PBEsol gives a (110) slab of HfPtSi (Pnma) (10.0 Å slab) a work function of 4.18 eV.
PBEsol predicts that a (010) slab of ZrTiNbN$_{3}$ (Imm2) (8.9 Å slab) has a work function of 2.74 eV.